We ran r2SCAN+rVV10 on hexagonal AsSr [P6̄2m] (T = 300 K) and found that its 50% thermal conductivity accumulation frequency is 60 1/cm and its 90% thermal conductivity accumulation frequency is 117 1/cm.
We ran r2SCAN+U on tetragonal BiCrO₆Sn [P4₂nm] (T = 300 K) and found that its 50% thermal conductivity accumulation frequency is 68 1/cm and its 90% thermal conductivity accumulation frequency is 156 1/cm.
We ran r²SCAN on B4TeO8 [C2/c] (at 300 K) and found that its 50% thermal conductivity accumulation frequency is 90 1/cm and its 90% thermal conductivity accumulation frequency is 354 1/cm.
When monoclinic Al₂CrInS₆ [C2/c] (T = 600 K) is calculated with r²SCAN, the 50% thermal conductivity accumulation frequency is 42 1/cm and the 90% thermal conductivity accumulation frequency is 154 1/cm.
We ran r²SCAN on orthorhombic Ag₂GeK₂S₄ [Fddd] (T = 300 K) and found that its 50% thermal conductivity accumulation frequency is 28 1/cm and its 90% thermal conductivity accumulation frequency is 258 1/cm.
When orthorhombic BaLaNO [Pca2₁] (T = 600 K) is calculated with r²SCAN, the 50% thermal conductivity accumulation frequency is 48 1/cm and the 90% thermal conductivity accumulation frequency is 115 1/cm.
We ran r²SCAN on wadsleyite-type O₄SiZn₂ (T = 300 K) and found that its 50% thermal conductivity accumulation frequency is 65 1/cm and its 90% thermal conductivity accumulation frequency is 204 1/cm.
We ran r2SCAN+rVV10 on rhombohedral RbSe₂Tb [R3̄m] (T = 300 K) and found that its 50% thermal conductivity accumulation frequency is 53 1/cm and its 90% thermal conductivity accumulation frequency is 106 1/cm.
We ran r2SCAN+U on trigonal AgF₆GaNi [P3̄1c] (T = 300 K) and found that its 50% thermal conductivity accumulation frequency is 52 1/cm and its 90% thermal conductivity accumulation frequency is 226 1/cm.
When cubic AlFeHfIr [F4̄3m] (T = 600 K) is calculated with r²SCAN, the 50% thermal conductivity accumulation frequency is 82 1/cm and the 90% thermal conductivity accumulation frequency is 139 1/cm.
We ran r2SCAN+U on orthorhombic Cr₂Ni₃O₈ [C222₁] (T = 600 K) and found that its 50% thermal conductivity accumulation frequency is 71 1/cm and its 90% thermal conductivity accumulation frequency is 140 1/cm.
We ran r²SCAN on monoclinic IrSSi [P2₁/c] (T = 300 K) and found that its 50% thermal conductivity accumulation frequency is 72 1/cm and its 90% thermal conductivity accumulation frequency is 112 1/cm.
When NaBa3RuO6 [R-3c] (at 300 K) is calculated with r²SCAN, the 50% thermal conductivity accumulation frequency is 47 1/cm and the 90% thermal conductivity accumulation frequency is 141 1/cm.
When hexagonal Cl₃La (T = 600 K) is calculated with r2SCAN+rVV10, the 50% thermal conductivity accumulation frequency is 47 1/cm and the 90% thermal conductivity accumulation frequency is 149 1/cm.
We ran r²SCAN on monoclinic CaO₅Si₂ (T = 600 K) and found that its 50% thermal conductivity accumulation frequency is 109 1/cm and its 90% thermal conductivity accumulation frequency is 477 1/cm.
When rhombohedral EuFO (T = 600 K) is calculated with r²SCAN, the 50% thermal conductivity accumulation frequency is 65 1/cm and the 90% thermal conductivity accumulation frequency is 181 1/cm.
We ran r2SCAN+rVV10 on tetragonal AlGaTe₄Zn [I4̄] (T = 300 K) and found that its 50% thermal conductivity accumulation frequency is 34 1/cm and its 90% thermal conductivity accumulation frequency is 69 1/cm.
We ran r²SCAN on beta-Al2TiO5 [Cmcm] (at 300 K) and found that its 50% thermal conductivity accumulation frequency is 87 1/cm and its 90% thermal conductivity accumulation frequency is 331 1/cm.
When HgCdS2 [Pmn21] (at 300 K) is calculated with r2SCAN+rVV10, the 50% thermal conductivity accumulation frequency is 51 1/cm and the 90% thermal conductivity accumulation frequency is 114 1/cm.
When triclinic BiO₇Y₃ [P1̄] (T = 600 K) is calculated with r²SCAN, the 50% thermal conductivity accumulation frequency is 50 1/cm and the 90% thermal conductivity accumulation frequency is 217 1/cm.
We ran r²SCAN on triclinic CuF₆Ge [P1̄] (T = 300 K) and found that its 50% thermal conductivity accumulation frequency is 68 1/cm and its 90% thermal conductivity accumulation frequency is 253 1/cm.
We ran r²SCAN on NaDyS2 [R-3m] (at 300 K) and found that its 50% thermal conductivity accumulation frequency is 67 1/cm and its 90% thermal conductivity accumulation frequency is 132 1/cm.
We ran r²SCAN on cubic Ca₆O₈Zr [Fm3̄m] (T = 600 K) and found that its 50% thermal conductivity accumulation frequency is 76 1/cm and its 90% thermal conductivity accumulation frequency is 211 1/cm.
When monoclinic As₂BaGa₂ [P2₁/c] (T = 600 K) is calculated with r2SCAN+rVV10, the 50% thermal conductivity accumulation frequency is 34 1/cm and the 90% thermal conductivity accumulation frequency is 83 1/cm.
When tetragonal ordered In₀.₅Al₀.₅Se [I4/mcm] (T = 600 K) is calculated with r2SCAN+rVV10, the 50% thermal conductivity accumulation frequency is 65 1/cm and the 90% thermal conductivity accumulation frequency is 185 1/cm.
We ran r²SCAN on triclinic CuHo₂O₁₄S₂Te₂ [P1̄] (T = 300 K) and found that its 50% thermal conductivity accumulation frequency is 46 1/cm and its 90% thermal conductivity accumulation frequency is 198 1/cm.
When monoclinic EuO₄Sb [P2₁/c] (T = 600 K) is calculated with r²SCAN, the 50% thermal conductivity accumulation frequency is 60 1/cm and the 90% thermal conductivity accumulation frequency is 217 1/cm.
We ran r2SCAN+rVV10 on rhombohedral GeSb₂Te₄ [R3m] (T = 300 K) and found that its 50% thermal conductivity accumulation frequency is 36 1/cm and its 90% thermal conductivity accumulation frequency is 87 1/cm.
When orthorhombic O₆P₂Pt [Pmna] (T = 600 K) is calculated with r²SCAN, the 50% thermal conductivity accumulation frequency is 65 1/cm and the 90% thermal conductivity accumulation frequency is 197 1/cm.
We ran r2SCAN+U on monoclinic FeO [C2/c] (T = 300 K) and found that its 50% thermal conductivity accumulation frequency is 94 1/cm and its 90% thermal conductivity accumulation frequency is 225 1/cm.
When tetragonal Ga₂Se₂Te [I4₁md] (T = 600 K) is calculated with r2SCAN+rVV10, the 50% thermal conductivity accumulation frequency is 23 1/cm and the 90% thermal conductivity accumulation frequency is 113 1/cm.
When rhombohedral La₂MgO₆Si [R3̄] (T = 600 K) is calculated with r²SCAN, the 50% thermal conductivity accumulation frequency is 123 1/cm and the 90% thermal conductivity accumulation frequency is 542 1/cm.